DFT results

Formula	Space group	System	Theory	Remark	Result
zinc-blende GaP	-	nearest-neighbor V_P–V_Ga pair, charge +1, spin 1/2, about Cs symmetry, nucleus: Ga with 4 P at 2.35 to 2.38 Å, 2.35 Å from the atom with the most spin	PBEsol on HSE06 geometries	-	net spin on the atom (in its Voronoi cell) 0.008 electrons
α-Al2O3	#167	P_Al, charge +1, spin 1/2, about C3 symmetry, nucleus: P with 3 O at 1.64 Å, part of the defect and with the most spin	HSE06 hybrid DFT	this charge is never the stable one	net spin on the atom (in its Voronoi cell) 0.470 electrons; net s spin on the atom (in its PAW sphere) 0.262 electrons; net p spin on the atom (in its PAW sphere) 0.198 electrons; net d spin on the atom (in its PAW sphere) 0.005 electrons
Si-I	-	nearest-neighbor N_i–C_i pair, charge 0, spin 1/2, about Cs symmetry, nucleus: Si with 4 Si at 2.33 to 2.36 Å, 3.15 Å from the atom with the most spin, mean of 2 alike	r2SCAN on HSE06 geometries	-	net spin on the atom (in its Voronoi cell) 0.036 electrons
wurtzite ZnO	#186	nearest-neighbor N_O–Cu_Zn pair, charge 0, spin 1, about C1 symmetry, nucleus: Cu with 1 N at 1.82 Å and 3 O at 1.98 to 2.02 Å, part of the defect and with the most spin	DD-PBE0 on HSE06 geometries	-	net spin on the atom (in its Voronoi cell) 0.777 electrons
3C-SiC	-	V_Si, 3C polytype, charge +1, spin 1/2, about C2v symmetry, nucleus: Si with 4 C at 1.86 to 1.90 Å, 3.72 Å from the atom with the most spin, mean of 4 alike	r2SCAN on HSE06 geometries	a lower, rearranged state exists; the state is in doubt; may be spin-contaminated	net spin on the atom (in its Voronoi cell) -0.002 electrons
monoclinic HfO2	#14	Ru_i, charge +2, spin 1, about Ci symmetry, nucleus: Hf with 7 O at 2.02 to 2.29 Å, 4.73 Å from the atom with the most spin, mean of 2 alike	r2SCAN on HSE06 geometries	the ground state is unsure	net spin on the atom (in its Voronoi cell) 0.006 electrons
α-quartz SiO2	-	Cr_Si, charge 0, spin 1, about C2 symmetry, nucleus: Si with 4 O at 1.61 to 1.62 Å, 3.13 Å from the atom with the most spin, mean of 2 alike, the higher in isotropic coupling's size of 2 such	r2SCAN on HSE06 geometries	-	net spin on the atom (in its Voronoi cell) 0.006 electrons
InGaZnO4	#10	nearest-neighbor V_Ga–W_In pair, Ga and Zn ordered in rows, charge +2, spin 1, on the In site with 6 O at a mean 2.19 Å, about C1 symmetry, nucleus: W with 7 O at 1.79 to 2.44 Å, part of the defect, 4.5 Å from the atom with the most spin	PBEsol on HSE06 geometries	-	net spin on the atom (in its Voronoi cell) -0.001 electrons
zinc-blende SiGe	F-43m	B on Ge's site next to interstitial H, an ordered alloy, charge -1, spin 1/2, about C3v symmetry, nucleus: Si with 4 Ge at 2.39 to 2.41 Å, 3.71 Å from the atom with the most spin, mean of 3 alike	HSE06 hybrid DFT	this charge is never the stable one; probably depends on the cell's size	net spin on the atom (in its Voronoi cell) 0.025 electrons; net s spin on the atom (in its PAW sphere) 0.004 electrons; net p spin on the atom (in its PAW sphere) 0.001 electrons; net d spin on the atom (in its PAW sphere) 0.002 electrons
β-Si3N4	-	Si_i, charge -1, spin 1/2, about Cs symmetry, nucleus: Si with 4 N at 1.72 to 1.80 Å, 2.84 Å from the atom with the most spin, mean of 2 alike	r2SCAN on HSE06 geometries	-	net spin on the atom (in its Voronoi cell) 0.016 electrons
zinc-blende InP	#216	V_In, charge 0, spin 1/2, about Cs symmetry, nucleus: In with 3 P at 2.59 to 2.70 Å and 1 In at 3.09 Å, 3.65 Å from the atom with the most spin, mean of 2 alike	HSE06 hybrid DFT	a lower, rearranged state exists; the state is in doubt	net spin on the atom (in its Voronoi cell) 0.065 electrons; net s spin on the atom (in its PAW sphere) 0.018 electrons; net p spin on the atom (in its PAW sphere) 0.019 electrons; net d spin on the atom (in its PAW sphere) 0.011 electrons
monoclinic ZrO2	-	Cl_O, charge +2, spin 1/2, on the O site with 3 Zr at a mean 2.09 Å, about C1 symmetry, nucleus: Zr with 6 O at 2.02 to 2.33 Å and 1 Cl at 2.45 Å, 2.33 Å from the atom with the most spin	r2SCAN on HSE06 geometries	this charge is never the stable one	net spin on the atom (in its Voronoi cell) -0.004 electrons